Task: estimate the HSE06 with spin–orbit coupling result for electron carriers in BaYCuS₃ (Cmcm).
Answer: thermopower S with 1e+18 carriers/cm³ at 900 K -569 μV/K, thermopower S with 1e+19 carriers/cm³ at 900 K -372 μV/K and thermopower S with 1e+20 carriers/cm³ at 900 K -185 μV/K

Q: What does r2SCAN with spin–orbit coupling give for electrons in SrSnV2O8 (C2/c)?
A: The thermopower S with 1e+18 carriers/cm³ at 900 K is -792 μV/K, the thermopower S with 1e+19 carriers/cm³ at 900 K is -594 μV/K, the thermopower S with 1e+20 carriers/cm³ at 900 K is -395 μV/K and the thermopower S with 1e+21 carriers/cm³ at 900 K is -192 μV/K.

Task: estimate the r2SCAN with spin–orbit coupling result for p-type carriers in Sr₄Zr₃O₁₀ (I4/mmm).
Answer: thermopower S with 1e+18 carriers/cm³ at 900 K 826 μV/K, thermopower S with 1e+19 carriers/cm³ at 900 K 628 μV/K, thermopower S with 1e+20 carriers/cm³ at 900 K 430 μV/K and thermopower S with 1e+21 carriers/cm³ at 900 K 238 μV/K

Task: estimate the r2SCAN with spin–orbit coupling result for p-type carriers in Ca(HSeO₃)₂·H₂O (P-1) (remark: The holes are so heavy that they may hop rather than move in bands, which the calculation assumes).
Answer: thermopower S with 1e+18 carriers/cm³ at 900 K 784 μV/K, thermopower S with 1e+19 carriers/cm³ at 900 K 586 μV/K, thermopower S with 1e+20 carriers/cm³ at 900 K 387 μV/K and thermopower S with 1e+21 carriers/cm³ at 900 K 185 μV/K

Task: estimate the HSE06 with spin–orbit coupling result for p-type carriers in Ba₂Cu₂ThS₅ (C2/m).
Answer: thermopower S with 1e+18 carriers/cm³ at 900 K 746 μV/K, thermopower S with 1e+19 carriers/cm³ at 900 K 548 μV/K, thermopower S with 1e+20 carriers/cm³ at 900 K 350 μV/K and thermopower S with 1e+21 carriers/cm³ at 900 K 159 μV/K

Q: What does r2SCAN with spin–orbit coupling give for p-type carriers in Mg₂Ta₂O₇ (P-1)?
A: The thermopower S with 1e+18 carriers/cm³ at 900 K is 849 μV/K, the thermopower S with 1e+19 carriers/cm³ at 900 K is 651 μV/K, the thermopower S with 1e+20 carriers/cm³ at 900 K is 453 μV/K and the thermopower S with 1e+21 carriers/cm³ at 900 K is 259 μV/K.

Q: What does HSE06 with spin–orbit coupling give for electron carriers in rutile ZnF₂?
A: The thermopower S with 1e+18 carriers/cm³ at 900 K is -535 μV/K, the thermopower S with 1e+19 carriers/cm³ at 900 K is -338 μV/K and the thermopower S with 1e+20 carriers/cm³ at 900 K is -156 μV/K.

Task: estimate the HSE06 with spin–orbit coupling result for p-type carriers in Ca₂Si₅N₈ (Cc).
Answer: thermopower S with 1e+18 carriers/cm³ at 900 K 777 μV/K, thermopower S with 1e+19 carriers/cm³ at 900 K 579 μV/K, thermopower S with 1e+20 carriers/cm³ at 900 K 380 μV/K and thermopower S with 1e+21 carriers/cm³ at 900 K 181 μV/K

Q: What does HSE06 with spin–orbit coupling give for p-type carriers in NbS₃-I (P-1)?
A: The thermopower S with 1e+18 carriers/cm³ at 900 K is 115 μV/K, the thermopower S with 1e+19 carriers/cm³ at 900 K is 560 μV/K, the thermopower S with 1e+20 carriers/cm³ at 900 K is 377 μV/K and the thermopower S with 1e+21 carriers/cm³ at 900 K is 178 μV/K.

Task: estimate the r2SCAN with spin–orbit coupling result for electron carriers in Ba₂Ag₂AsP (P-6m2) (remark: The undoped crystal's own electrons and holes change the coefficient by 10 μV/K or more up to 10¹⁹ per cm³ at 600 K and up to 10¹⁹ at 900 K, and the second set's often at heavier doping and lower temperature too. Those values, of which some even have their sign reversed, hang on the gap, and on giving electrons and holes the same relaxation time. r2SCAN usually makes a gap too narrow. HSE06 gives these bands a gap of 0.74 eV).
Answer: thermopower S with 1e+18 carriers/cm³ at 900 K 81 μV/K, thermopower S with 1e+19 carriers/cm³ at 900 K -172 μV/K, thermopower S with 1e+20 carriers/cm³ at 900 K -335 μV/K and thermopower S with 1e+21 carriers/cm³ at 900 K -165 μV/K

Q: What does r2SCAN with spin–orbit coupling give for p-type carriers in AgAlGeS₄ (I-4)?
A: The thermopower S with 1e+18 carriers/cm³ at 900 K is 797 μV/K, the thermopower S with 1e+19 carriers/cm³ at 900 K is 599 μV/K, the thermopower S with 1e+20 carriers/cm³ at 900 K is 400 μV/K and the thermopower S with 1e+21 carriers/cm³ at 900 K is 203 μV/K.

Task: estimate the HSE06 with spin–orbit coupling result for electrons in Li4Ba3Sn8 (C2/m).
Answer: thermopower S with 1e+18 carriers/cm³ at 900 K -48 μV/K, thermopower S with 1e+19 carriers/cm³ at 900 K -49 μV/K, thermopower S with 1e+20 carriers/cm³ at 900 K -52 μV/K and thermopower S with 1e+21 carriers/cm³ at 900 K -39 μV/K

Q: What does r2SCAN with spin–orbit coupling give for electron carriers in Ag₃VSe₂S₂ (Cmm2) (remark: The undoped crystal's own electrons and holes change the coefficient by 10 μV/K or more up to 10¹⁸ per cm³ at 600 K and up to 10²⁰ at 900 K, and the second set's often at heavier doping and lower temperature too. Those values, of which some even have their sign reversed, hang on the gap, and on giving electrons and holes the same relaxation time. r2SCAN usually makes a gap too narrow. HSE06 gives these bands a gap of 1.57 eV; The electrons are so heavy that they may hop rather than move in bands, which the calculation assumes)?
A: The thermopower S with 1e+18 carriers/cm³ at 900 K is 403 μV/K, the thermopower S with 1e+19 carriers/cm³ at 900 K is 188 μV/K, the thermopower S with 1e+20 carriers/cm³ at 900 K is -427 μV/K and the thermopower S with 1e+21 carriers/cm³ at 900 K is -267 μV/K.

Task: estimate the HSE06 with spin–orbit coupling result for electrons in SiS (Cmc21).
Answer: thermopower S with 1e+18 carriers/cm³ at 900 K -472 μV/K, thermopower S with 1e+19 carriers/cm³ at 900 K -382 μV/K and thermopower S with 1e+20 carriers/cm³ at 900 K -194 μV/K

Q: What does HSE06 with spin–orbit coupling give for holes in K2CdP2O7 (C2/c)?
A: The thermopower S with 1e+18 carriers/cm³ at 900 K is 804 μV/K, the thermopower S with 1e+19 carriers/cm³ at 900 K is 606 μV/K, the thermopower S with 1e+20 carriers/cm³ at 900 K is 409 μV/K and the thermopower S with 1e+21 carriers/cm³ at 900 K is 218 μV/K.

Task: estimate the r2SCAN with spin–orbit coupling result for electrons in ScGaO3 (C2/c).
Answer: thermopower S with 1e+18 carriers/cm³ at 900 K -592 μV/K, thermopower S with 1e+19 carriers/cm³ at 900 K -396 μV/K, thermopower S with 1e+20 carriers/cm³ at 900 K -217 μV/K and thermopower S with 1e+21 carriers/cm³ at 900 K -109 μV/K

Q: What does r2SCAN with spin–orbit coupling give for electrons in BaMg2(PO4)2 (R-3)?
A: The thermopower S with 1e+18 carriers/cm³ at 900 K is -532 μV/K, the thermopower S with 1e+19 carriers/cm³ at 900 K is -335 μV/K and the thermopower S with 1e+20 carriers/cm³ at 900 K is -154 μV/K.

Task: estimate the r2SCAN with spin–orbit coupling result for holes in Sr4MgSi2N6 (Fddd).
Answer: thermopower S with 1e+18 carriers/cm³ at 900 K 779 μV/K, thermopower S with 1e+19 carriers/cm³ at 900 K 580 μV/K, thermopower S with 1e+20 carriers/cm³ at 900 K 382 μV/K and thermopower S with 1e+21 carriers/cm³ at 900 K 187 μV/K

Task: estimate the r2SCAN with spin–orbit coupling result for p-type carriers in orthorhombic MoO₃.
Answer: thermopower S with 1e+18 carriers/cm³ at 900 K 786 μV/K, thermopower S with 1e+19 carriers/cm³ at 900 K 588 μV/K, thermopower S with 1e+20 carriers/cm³ at 900 K 390 μV/K and thermopower S with 1e+21 carriers/cm³ at 900 K 197 μV/K

Q: What does r2SCAN with spin–orbit coupling give for p-type carriers in PbSnTe₂ (R3m) (remark: The undoped crystal's own electrons and holes change the coefficient by 10 μV/K or more up to 10¹⁹ per cm³ at 300 K, up to 10²⁰ at 600 K and up to 10²⁰ at 900 K, and the second set's often at heavier doping and lower temperature too. Those values, of which some even have their sign reversed, hang on the gap, and on giving electrons and holes the same relaxation time. r2SCAN usually makes a gap too narrow. HSE06 gives these bands a gap of 0.16 eV)?
A: The thermopower S with 1e+18 carriers/cm³ at 900 K is -45 μV/K, the thermopower S with 1e+19 carriers/cm³ at 900 K is -31 μV/K, the thermopower S with 1e+20 carriers/cm³ at 900 K is 86 μV/K and the thermopower S with 1e+21 carriers/cm³ at 900 K is 79 μV/K.

Task: estimate the HSE06 with spin–orbit coupling result for p-type carriers in BeCN₂ (I-4m2).
Answer: thermopower S with 1e+18 carriers/cm³ at 900 K 738 μV/K, thermopower S with 1e+19 carriers/cm³ at 900 K 540 μV/K, thermopower S with 1e+20 carriers/cm³ at 900 K 343 μV/K and thermopower S with 1e+21 carriers/cm³ at 900 K 158 μV/K

Task: estimate the HSE06 with spin–orbit coupling result for electron carriers in Te₂SO₇ (Pmn2₁).
Answer: thermopower S with 1e+18 carriers/cm³ at 900 K -758 μV/K, thermopower S with 1e+19 carriers/cm³ at 900 K -560 μV/K, thermopower S with 1e+20 carriers/cm³ at 900 K -363 μV/K and thermopower S with 1e+21 carriers/cm³ at 900 K -174 μV/K

Q: What does r2SCAN with spin–orbit coupling give for electrons in GaGeTe (R-3m) (remark: The undoped crystal's own electrons and holes change the coefficient by 10 μV/K or more up to 10¹⁸ per cm³ at 600 K and up to 10¹⁹ at 900 K, and the second set's often at heavier doping and lower temperature too. Those values hang on the gap, and on giving electrons and holes the same relaxation time. r2SCAN usually makes a gap too narrow. HSE06 gives these bands a gap of 0.80 eV)?
A: The thermopower S with 1e+18 carriers/cm³ at 900 K is -182 μV/K, the thermopower S with 1e+19 carriers/cm³ at 900 K is -378 μV/K, the thermopower S with 1e+20 carriers/cm³ at 900 K is -227 μV/K and the thermopower S with 1e+21 carriers/cm³ at 900 K is -66 μV/K.

Task: estimate the r2SCAN with spin–orbit coupling result for p-type carriers in Ba₂ZnSbP (P2₁/m) (remark: The undoped crystal's own electrons and holes change the coefficient by 10 μV/K or more up to 10¹⁸ per cm³ at 600 K and up to 10¹⁹ at 900 K, and the second set's often at heavier doping and lower temperature too. Those values hang on the gap, and on giving electrons and holes the same relaxation time. r2SCAN usually makes a gap too narrow. HSE06 gives these bands a gap of 0.92 eV).
Answer: thermopower S with 1e+18 carriers/cm³ at 900 K 198 μV/K, thermopower S with 1e+19 carriers/cm³ at 900 K 323 μV/K, thermopower S with 1e+20 carriers/cm³ at 900 K 167 μV/K and thermopower S with 1e+21 carriers/cm³ at 900 K 23 μV/K

Task: estimate the HSE06 with spin–orbit coupling result for p-type carriers in chalcopyrite LiGaTe₂.
Answer: thermopower S with 1e+18 carriers/cm³ at 900 K 628 μV/K, thermopower S with 1e+19 carriers/cm³ at 900 K 431 μV/K, thermopower S with 1e+20 carriers/cm³ at 900 K 249 μV/K and thermopower S with 1e+21 carriers/cm³ at 900 K 102 μV/K

Task: estimate the HSE06 with spin–orbit coupling result for holes in Ga8SbAs7 (F-43m).
Answer: thermopower S with 1e+18 carriers/cm³ at 900 K 566 μV/K, thermopower S with 1e+19 carriers/cm³ at 900 K 397 μV/K, thermopower S with 1e+20 carriers/cm³ at 900 K 216 μV/K and thermopower S with 1e+21 carriers/cm³ at 900 K 89 μV/K

Task: estimate the r2SCAN with spin–orbit coupling result for p-type carriers in baddeleyite-type NbON (P2₁/c).
Answer: thermopower S with 1e+18 carriers/cm³ at 900 K 809 μV/K, thermopower S with 1e+19 carriers/cm³ at 900 K 611 μV/K, thermopower S with 1e+20 carriers/cm³ at 900 K 414 μV/K and thermopower S with 1e+21 carriers/cm³ at 900 K 227 μV/K

Q: What does HSE06 with spin–orbit coupling give for electrons in Ba2Sr(BO3)2 (C2/m)?
A: The thermopower S with 1e+18 carriers/cm³ at 900 K is -584 μV/K, the thermopower S with 1e+19 carriers/cm³ at 900 K is -387 μV/K, the thermopower S with 1e+20 carriers/cm³ at 900 K is -199 μV/K and the thermopower S with 1e+21 carriers/cm³ at 900 K is -64 μV/K.

Task: estimate the HSE06 with spin–orbit coupling result for electron carriers in Cs₄KLiGa₂F₁₂ (R-3m).
Answer: thermopower S with 1e+18 carriers/cm³ at 900 K -541 μV/K, thermopower S with 1e+19 carriers/cm³ at 900 K -344 μV/K and thermopower S with 1e+20 carriers/cm³ at 900 K -161 μV/K

Task: estimate the HSE06 with spin–orbit coupling result for electron carriers in Ca₆TiO₈ (Fm-3m).
Answer: thermopower S with 1e+18 carriers/cm³ at 900 K -798 μV/K, thermopower S with 1e+19 carriers/cm³ at 900 K -600 μV/K, thermopower S with 1e+20 carriers/cm³ at 900 K -402 μV/K and thermopower S with 1e+21 carriers/cm³ at 900 K -209 μV/K

Task: estimate the r2SCAN with spin–orbit coupling result for electron carriers in K₃LiP₂O₇ (C222₁).
Answer: thermopower S with 1e+18 carriers/cm³ at 900 K -553 μV/K, thermopower S with 1e+19 carriers/cm³ at 900 K -356 μV/K and thermopower S with 1e+20 carriers/cm³ at 900 K -172 μV/K

Task: estimate the r2SCAN with spin–orbit coupling result for p-type carriers in Mg₅ZnN₄ (Pmmn).
Answer: thermopower S with 1e+18 carriers/cm³ at 900 K 773 μV/K, thermopower S with 1e+19 carriers/cm³ at 900 K 576 μV/K, thermopower S with 1e+20 carriers/cm³ at 900 K 378 μV/K and thermopower S with 1e+21 carriers/cm³ at 900 K 181 μV/K